Simulation summary

Q: What does HSE06+D3(BJ) give for SnPt2S4Se2 [P3m1, No. 156]?
A: The lowest optical phonon at the zone centre (negative if imaginary) is 31.55 cm⁻¹.

Q: What does PET-MAD-S 1.6 (machine-learned potential) give for MgZn7SSe7 [P3m1, No. 156]?
A: The lowest optical phonon at the zone centre (negative if imaginary) is 24.25 cm⁻¹.

Q: What does r²SCAN give for Cs2Cd2F4BrCl [I4mm, No. 107]?
A: The lowest optical phonon at the zone centre (negative if imaginary) is 49.01 cm⁻¹, the mean electronic relative permittivity is 2.499, the long-wavelength refractive index (mean over directions) is 1.581 and the birefringence (extraordinary less ordinary index) is 0.050.

Task: estimate the PET-OMAD-S (machine-learned potential) result for Rb3NaI8 [Cm, No. 8].
Answer: lowest optical phonon at the zone centre (negative if imaginary) 18.05 cm⁻¹

Task: estimate the r²SCAN result for BaCaCu4Si4 [Cmmm, No. 65] (in the unit cell of BaCaAu4Si4).
Answer: lowest optical phonon at the zone centre (negative if imaginary) 25.57 cm⁻¹

Task: estimate the PET-OMAD-S (machine-learned potential) result for YScCS [P-6m2, No. 187].
Answer: lowest optical phonon at the zone centre (negative if imaginary) 83.96 cm⁻¹

Task: estimate the HSE06+D3 result for PH4Br [P4/nmm] (+1.5% shear strain between [100] and [001]).
Answer: lowest optical phonon at the zone centre (negative if imaginary) 62.45 cm⁻¹

Task: estimate the r²SCAN result for PtNiGe2Si2 [R-3m].
Answer: lowest optical phonon at the zone centre (negative if imaginary) 57.01 cm⁻¹

Task: estimate the r²SCAN result for MnZn12 [Im-3, No. 204] (in the unit cell of MnAl12) (remark: doubtful).
Answer: lowest optical phonon at the zone centre (negative if imaginary) 48.00 cm⁻¹

Q: What does PET-OMAD-S (machine-learned potential) give for scandium sesquitelluride (Sc2Te3) [R-3, No. 148]?
A: The lowest optical phonon at the zone centre (negative if imaginary) is 72.33 cm⁻¹, the mean lattice thermal conductivity at 300 K is 2.737 W/(m K), the lattice thermal conductivity across the c axis at 300 K is 2.950 W/(m K), the lattice thermal conductivity along the c axis at 300 K is 2.309 W/(m K) and the mean lattice thermal conductivity at 300 K with a single isotope of each element is 2.769 W/(m K).

Task: estimate the r²SCAN result for Cd2MgHg2ZnS6 [Cm, No. 8] ((001) in-plane biaxial strain of -3%, no out-of-plane cell relaxation).
Answer: lowest optical phonon at the zone centre (negative if imaginary) 10.25 cm⁻¹, mean electronic relative permittivity 5.877 and long-wavelength refractive index (mean over directions) 2.424

Q: What does HSE give for digallium trisulfide (Ga2S3) [Pbcn, No. 60]?
A: The lowest optical phonon at the zone centre (negative if imaginary) is 76.41 cm⁻¹.